First-principles data

Calculations on BaPd4In4 (I4/m, #87) with DFT (r2SCAN) yield a reflectivity (450 nm) of 48 %, a reflectivity (550 nm) of 42 %, a reflectivity (633 nm) of 56 % and a reflectivity (650 nm) of 58 %.

With DFT (r2SCAN), we obtain for YHf3Zr2N6 (C2/m, #12) a reflectivity (450 nm) of 63 %, a reflectivity (550 nm) of 82 %, a reflectivity (633 nm) of 85 % and a reflectivity (650 nm) of 86 %.

Calculations on HoPdGa2 (Cmcm) with DFT (r2SCAN) yield a reflectivity (450 nm) of 48 %, a reflectivity (550 nm) of 52 %, a reflectivity (633 nm) of 54 % and a reflectivity (650 nm) of 54 %.

Calculations on Pt7Ag3 (Amm2, #38) with DFT (r2SCAN) yield a reflectivity (450 nm) of 64 %, a reflectivity (550 nm) of 70 %, a reflectivity (633 nm) of 72 % and a reflectivity (650 nm) of 73 %.